Computed values

In experiments on InSe (phase not stated), the electron mass is 0.143 m_e. When beta-InSe is calculated with r2SCAN, the electron band mass is 0.12 mₑ.

When SnKSb [P6₃mc, no. 186] is calculated with r2SCAN+rVV10, the electron band mass is 0.25 mₑ.

We ran r2SCAN+rVV10 on Ag2ZnTeI2 [P63mc] and found that its electron band mass is 0.16 mₑ.

We ran HSE06 with spin-orbit coupling where it matters on Al₂MgTe₄ [R-3m, no. 166] (carriers: electrons) and found that its electron band mass is 0.34 mₑ.

We ran r2SCAN on TaTlF₆ [R-3, no. 148] and found that its electron band mass is 7.81 mₑ.

In experiments on TlCl (Pm-3m), the electron mass is 0.56 m_e (CsCl structure, polaron mass, R point). We ran r2SCAN+rVV10 on TlCl [Pm-3m, no. 221] and found that its electron band mass is 0.25 mₑ.

We ran r2SCAN on Zn2(SO4)S [P21] and found that its electron band mass is 0.38 mₑ.

We ran PBE on AuRb [Pm-3m, no. 221] and found that its electron band mass is 0.27 mₑ.

When PtGeSe [Pca2₁, no. 29] is calculated with r2SCAN+rVV10, the electron band mass is 0.20 mₑ.

When VOBr₂ [Immm, no. 71] is calculated with r2SCAN+rVV10, the electron band mass is 0.80 mₑ.

We ran r2SCAN on CuYSeS [P3m1, no. 156] and found that its electron band mass is 0.93 mₑ.

We ran r2SCAN+rVV10 on PtSnS [Pca21] and found that its electron band mass is 0.25 mₑ.

We ran r2SCAN+rVV10 on Hg2WO4 [C2/c] and found that its electron band mass is 0.68 mₑ.

We ran r2SCAN on YLiS₂ [I4₁/amd, no. 141] and found that its electron band mass is 0.43 mₑ.

When LuKSe₂ [R-3m, no. 166] is calculated with r2SCAN, the electron band mass is 0.52 mₑ.

We ran r2SCAN on YSBr [Pmmn] and found that its electron band mass is 0.84 mₑ.